SCAN+rVV10 run on GeLi2Te4Zn (#82) finished: average electron effective mass = 0.57 m_e
LDA run on AgNi7 (#225) (remark: doubtful) finished: density of states within about 0.2 eV of the Fermi energy = 1.638 states/eV per atom
optB86b-vdW run on MoO6SiSn2 (#146) finished: magnetic moment per atom = 0.20 μB/atom
PBEsol run on AlGaIn2O6 (#187) finished: low-frequency dielectric constant = 11.4
PBEsol run on Ca8N4Se (#216) finished: birefringence (n_e − n_o) = 0.000
mTASK run on Cs3Po2Se2Ta (#42) (remark: doubtful) finished: hole effective mass m_h* harmonically averaged over directions = 1.585 m_e
PBEsol+U run on MnSnF6 (Fm-3m) (remark: not the ground state) finished: computed band gap = 2.48 eV
HISS+SOC run on Mg4NaSb3 (#123), at 2 GPa finished: lowest zone-center optical phonon frequency (negative if imaginary) = -33.90 1/cm
rev-vdW-DF2 run on GeLi2S2Se2Sr (#5), +2% biaxial strain in the (001) plane, other dimensions held finished: strain energy = 5.391 meV/atom, mean in-plane stress (negative in compression) = 1.812 GPa
r2SCAN run on Ag2CoSn (#194) (remark: doubtful) finished: lowest zone-center optical phonon frequency (negative if imaginary) = -80.85 1/cm
LDA run on NbIr3 (Pm-3m), +3% uniaxial strain along [111], other dimensions held finished: density of states within about 0.2 eV of the Fermi energy = 0.431 states/eV per atom, average Fermi velocity = 5.796 10⁵ m/s
r²SCAN+D3(BJ) run on Ba4SbTe2Cl (I4/mmm) (remark: doubtful) finished: average electron effective mass = 0.39 m_e
SCAN0 run on ScTlSnBr6 (P312), -1.5% uniaxial strain along [1-100] finished: computed E_g^dir = 4.580 eV
r2SCAN run on NbPtTa2 (#123) finished: V/N = 17.1 Å^3/atom
HSE06 run on Pt4Ti (#87) finished: θ_D from elastic constants = 286.0 K
SevenNet-0 (machine-learned potential) run on AlNi4Zn3 (#139) finished: lowest zone-center optical phonon frequency (negative if imaginary) = 113.2 1/cm
rSCAN run on BiSbSc2 (#194) finished: density of states within about 0.2 eV of the Fermi energy = 0.189 states/eV per atom
PBEsol+SOC run on Ni5Pt (#187), -1.5% biaxial strain in the (0001) plane finished: density of states within about 0.2 eV of the Fermi energy = 2.006 states/eV per atom, maximum site-projected spin moment = 0.667 μ_B, maximum absolute local orbital moment = 0.059 μ_B
HSE03 run on NiCu4 (I4/m) finished: density of states within about 0.2 eV of the Fermi energy = 0.309 states/eV per atom
GFN1-xTB (tight binding) run on alpha-titanium, +2.4% biaxial strain in the (10-10) plane, other dimensions held (remark: without LO-TO splitting) finished: maximum zone-center phonon frequency (no LO-TO splitting) = 280 1/cm
r²SCAN+SOC run on Al3Au2HfPtTi2 (#38) finished: formation energy from the elements = -0.78 eV per atom
PBEsol run on ThCr2Si2-type As2LaPd2 finished: V/N = 19.0 Å^3/atom
rev-vdW-DF2 run on tantalum(IV) sulfide (TaS2) (#166) finished: lowest zone-center optical phonon frequency (negative if imaginary) = 220.6 1/cm
rVV10 run on CrIrS (#63) (remark: without LO-TO splitting) finished: maximum zone-center phonon frequency (no LO-TO splitting) = 350 1/cm